First-principles data

At the LAK on r²SCAN geometries level, an O atom (bonded to 2 In and 2 Zn; 3.94 Å from the defect) at an O vacancy holding two H (charge +2; as one H on metal and a hydroxyl; the missing O was bonded to 4 In; nearest metals In at 2.0 Å, In at 2.1 Å, In at 2.4 Å, In at 2.6 Å and In at 3.5 Å) in a-In-Zn-O (cation ratio In:Zn = 1:1) (remark: such values missed their lab check; a learned potential made the glass) shows a ¹⁷O quadrupole coupling constant (C_Q) of -2.30 MHz.

At the transition-state theory on optB88-vdW//r²SCAN+rVV10 level, the reaction [C4H10O3P]H* + Hf(OtBu)4 → [C4H10O3P]Hf(OtBu)3* + tBuOH (Hf(OtBu)4 = tetrakis(tert-butoxo)hafnium) at a full inhibitor layer of butylphosphonic acid (bound by BuPO3H2 → PC4H10O3* + ½ H2; 5.4 per nm²), less one molecule per cell, on clean W(110) (1.48 nm² periodic slab, gas held at 10 Pa) (remark: not checked against measurements; a higher saddle may lie on the way; a product has no bond to the surface, and might desorb; an inhibitor lifts off the surface, over an unknown barrier; an unconfirmed saddle; the reference layer relaxed to a lower form; with estimated vibrations) shows a log10 of the reverse rate constant in s⁻¹ at 250 °C of 3.5.

At the RPBE//rev-vdW-DF2 level, the reaction OSiO* → SiO* + O* on Si-terminated NiSi2(111) shows an activation energy (E_a) relative to the adsorbed reactant state of 1.91 eV.

According to r²SCAN on PBEsol geometries, a random distribution of Si on the W sublattice of WC (tungsten carbide) [P-6m2] (6% of W sites, equivalent to 2.9 per 100 total lattice sites) has a density of states at the Fermi level of 0.21 states/(eV atom).

According to LAK on r²SCAN geometries, an O atom (bonded to 2 In and 1 Zn; 3.60 Å from the defect) at interstitial H (charge -1; as a hydroxyl; nearest metals Zn at 2.3 Å, Ga at 2.5 Å, In at 2.5 Å, Zn at 2.7 Å and Ga at 2.8 Å) in amorphous In-Ga-Zn-O (In:Ga:Zn = 4:1:1) (remark: such values missed their lab check; a learned potential made the glass; it may ionize in a larger cell; metals trap two of the electrons, and in HSE06 such forms are almost never as stable as charge +1) has a ¹⁷O quadrupole coupling constant (C_Q) of 3.75 MHz.

At the HSE06 level, Cr on B's site in BN [F-43m] (in its lowest form at each charge) (remark: not checked against measurements) shows an isotropic elastic dipole in charge state +1 with the Fermi level at the VBM (positive for lattice expansion) of 23.4 eV.

According to r2SCAN, the (100) surface plane of HfO2 (hafnia) [P21/c] (baddeleyite structure, axes a < b < c, β = 100°, 20.2 Å slab, relaxed in the 1×1 cell, cut between atomic planes 0.72 Å apart, with O outermost on both sides, for the O atom 2.46 Å below the outermost atom) has an outward relaxation relative to the bulk-terminated position of -0.10 angstrom, an in-plane displacement from the bulk position of 0.04 angstrom, a Bader charge of -1.33 e and a d_min(O-Hf) of 2.09 angstrom.

According to r²SCAN+rVV10, the etch step (*Ge)(*Si)SiCl2 + Cl(g) → (*Si)SiCl3 + *Ge• (Cl• breaking the Si-Ge back bond, from the Si side; once the site has reacted with 1 Cl2) on Si0.5Ge0.5(100)-(2×1), with one Cl on each dimer atom (1.22 nm² cell) (remark: includes the strain of a crowded layer; its electronic state is in doubt; one random arrangement of the alloy; the saddle covers only a later part of the step) has a zero-point energy correction to the activation barrier, measured from the initial state of the path of 0.00 eV.

At the HSE06 on r²SCAN geometries level, a Ga atom (bonded to 4 O; 3.33 Å from the defect) at interstitial H (charge -1; as a hydroxyl; nearest metals Zn at 2.5 Å, Zn at 2.6 Å, Zn at 2.7 Å, Zn at 3.0 Å and Zn at 3.0 Å) in a-Ga-Zn-O (cation ratio Ga:Zn = 1:5) (remark: such values missed their lab check; a learned potential made the glass; it may ionize in a larger cell; metals trap two of the electrons, and in HSE06 such forms are almost never as stable as charge +1) shows a C_Q (e²qQ/h) of ⁷¹Ga of 14.1 MHz.

According to optB88-vdW//rev-vdW-DF2, the elementary step CHNH* + * → CH* + NH* on Si-terminated NbSi2(10-12) (remark: not checked against measurements; the surface itself rearranges) has a reaction energy relative to isolated adsorbed species, without coadsorbate interactions of -1.27 eV.

At the PBE0-D3(BJ) level, the gas-phase reaction AlMe2(OH) → AlMe(OH) + Me shows an Al-C bond length to the leaving ligand in the reactant of 1.953 angstrom, a total Wiberg-Mayer bond order to the leaving ligand of 0.80, a relaxed force constant of the cleaved bond, before cleavage of 229 N/m, a Bader charge of the leaving ligand in the reactant of -0.76 e and an electronic dissociation energy to unrelaxed fragments of 383 kJ/mol.

At the optB88-vdW//rev-vdW-DF2 level, (CH3)3CNH2 surface species on an WSi2(112) slab (tetragonal, Si-terminated) (remark: the same calculation in rev-vdW-DF2 missed its lab check on binding energies) shows an adsorption free energy in the harmonic approximation at 200 °C and 10 Pa of -0.10 eV, an adsorption free energy in the harmonic approximation at 300 °C and 10 Pa of 0.16 eV and an adsorption free energy in the harmonic approximation at 400 °C and 10 Pa of 0.42 eV.